Calculated properties

Crystal  Symmetry  Theory  Electron effective mass [electron masses]
monoclinic TlMnO3  C2/c, No. 15  r2SCAN+U  0.43